crystal & space group & theory & result & experiment \\
\hline
Ca3PbS4 & Cmmm, orthorhombic & r2SCAN+rVV10 & volumetric mass density 3.97 g/cm³; energy relative to the most stable decomposition products 21 meV atom⁻¹; crystal binding energy relative to isolated atoms 4.76 eV atom⁻¹ & - \\
Ca5N3 & C2/c, monoclinic & r2SCAN+rVV10 & volumetric mass density 2.58 g/cm³; crystal binding energy relative to isolated atoms 4.07 eV atom⁻¹; DOS at the Fermi level 0.184 per eV per atom & - \\
FrScO2 & P4/nmm, tetragonal & r2SCAN+rVV10 & volumetric mass density 6.22 g/cm³; energy relative to the most stable decomposition products 12 meV atom⁻¹ & - \\
Cs2WO4 (caesium tungstate) & Cmcm, orthorhombic & r2SCAN+rVV10 & volumetric mass density 5.01 g/cm³; crystal binding energy relative to isolated atoms 5.37 eV atom⁻¹ & - \\
α-lithium ditellurite & - & r2SCAN & volumetric mass density 4.54 g/cm³; energy relative to the most stable decomposition products -4 meV atom⁻¹; crystal binding energy relative to isolated atoms 3.97 eV atom⁻¹ & - \\
PdHgAl & P4mm, tetragonal & r2SCAN & volumetric mass density 10.79 g/cm³; energy relative to the most stable decomposition products 198 meV atom⁻¹; crystal binding energy relative to isolated atoms 3.14 eV atom⁻¹; DOS at the Fermi level 0.28 per eV per atom & - \\
NaZr2N2Cl2 & R-3m & r2SCAN & volumetric mass density 4.20 g/cm³; energy relative to the most stable decomposition products 180 meV atom⁻¹; crystal binding energy relative to isolated atoms 5.41 eV atom⁻¹; DOS at the Fermi level 0.35 per eV per atom & - \\
Ni12Cu2Al13Ge2 & P-3m1 & r2SCAN & volumetric mass density 6.17 g/cm³; energy relative to the most stable decomposition products 54 meV atom⁻¹; crystal binding energy relative to isolated atoms 4.60 eV atom⁻¹; DOS at the Fermi level 0.35 per eV per atom & - \\
PbTeI6 & P-31c & r2SCAN & volumetric mass density 4.95 g/cm³; energy relative to the most stable decomposition products 6 meV atom⁻¹; crystal binding energy relative to isolated atoms 1.95 eV atom⁻¹ & - \\
AgAl2F7 & Imma, orthorhombic & r2SCAN & volumetric mass density 4.01 g/cm³; energy relative to the most stable decomposition products 27 meV atom⁻¹; crystal binding energy relative to isolated atoms 4.93 eV atom⁻¹ & - \\
HfBe2 & P63/mmc & r2SCAN & volumetric mass density 8.33 g/cm³; crystal binding energy relative to isolated atoms 4.86 eV atom⁻¹; DOS at the Fermi level 0.216 per eV per atom & HfBe2 (P6/mmm): density 8.322 g/cm³ (X-ray density) \\
Ag3BiF6 & P2_1/c, monoclinic & r2SCAN+rVV10 & volumetric mass density 7.00 g/cm³; energy relative to the most stable decomposition products 74 meV atom⁻¹; crystal binding energy relative to isolated atoms 3.44 eV atom⁻¹ & - \\
Tl4Sr8RhNb10ReO40 & P4/m, tetragonal & r2SCAN & volumetric mass density 6.03 g/cm³; energy relative to the most stable decomposition products 22 meV atom⁻¹; crystal binding energy relative to isolated atoms 6.09 eV atom⁻¹ & - \\
Ga7As5Se3 & P213 & r2SCAN+rVV10 & volumetric mass density 5.25 g/cm³; energy relative to the most stable decomposition products 12 meV atom⁻¹; crystal binding energy relative to isolated atoms 3.49 eV atom⁻¹ & - \\
NaSr4GaAs2Te3 & Cccm, orthorhombic & r2SCAN+rVV10 & volumetric mass density 4.66 g/cm³; energy relative to the most stable decomposition products 45 meV atom⁻¹; crystal binding energy relative to isolated atoms 3.79 eV atom⁻¹ & - \\
BaAg2GeS4 & I222, orthorhombic & r2SCAN+rVV10 & volumetric mass density 4.93 g/cm³; energy relative to the most stable decomposition products -33 meV atom⁻¹; crystal binding energy relative to isolated atoms 4.05 eV atom⁻¹ & BaAg2GeS4 (tetragonal, I-42m): density 4.898 g/cm³ (calculated from X-ray cell) \\
VO & C2/m & r2SCAN+U & volumetric mass density 5.22 g/cm³; energy relative to the most stable decomposition products 128 meV atom⁻¹; DOS at the Fermi level 0.13 per eV per atom & VO (rock-salt, Fm-3m): density 5.6 g/cm³ (stoichiometric VO1.00 with many lattice vacancies, pycnometry) \\
B13N11 & C2/m & r2SCAN & volumetric mass density 2.13 g/cm³; energy relative to the most stable decomposition products 150 meV atom⁻¹; crystal binding energy relative to isolated atoms 6.66 eV atom⁻¹ & - \\
Y4ON3 & I4/mmm & r2SCAN & volumetric mass density 5.96 g/cm³; crystal binding energy relative to isolated atoms 6.52 eV atom⁻¹; DOS at the Fermi level 0.156 per eV per atom & - \\
Li2HfWO6 & R3, rhombohedral & r2SCAN+U & volumetric mass density 7.39 g/cm³; energy relative to the most stable decomposition products 34 meV atom⁻¹ & - \\
KInMo3O8 & P6_3mc, hexagonal & r2SCAN & volumetric mass density 4.53 g/cm³; energy relative to the most stable decomposition products 215 meV atom⁻¹; crystal binding energy relative to isolated atoms 5.16 eV atom⁻¹ & - \\
KHfO(AsO4) & Pna2_1, orthorhombic & r2SCAN & volumetric mass density 4.74 g/cm³; energy relative to the most stable decomposition products -10 meV atom⁻¹; crystal binding energy relative to isolated atoms 5.55 eV atom⁻¹ & - \\
Lu3Co34Ga33 & P4/m & r2SCAN & volumetric mass density 9.39 g/cm³; energy relative to the most stable decomposition products 79 meV atom⁻¹; crystal binding energy relative to isolated atoms 3.99 eV atom⁻¹; DOS at the Fermi level 0.32 per eV per atom & - \\
EuAg23MgAl7F48 & P1, triclinic & r2SCAN & volumetric mass density 6.00 g/cm³; energy relative to the most stable decomposition products 18 meV atom⁻¹; crystal binding energy relative to isolated atoms 4.06 eV atom⁻¹; DOS at the Fermi level 0.09 per eV per atom & - \\